Q: What does HSE03 give for CaMoO4 (P4/nbm, #125)?
A: The conduction-band effective mass is 1.50 m0.

Q: What does HSE06 give for Ge2As2Te5 (P-3m1)?
A: The calculated widest DOS gap near the Fermi level EF is 0.533 eV and the calculated HOMO-LUMO energy gap ΔEHL is 0.533 eV.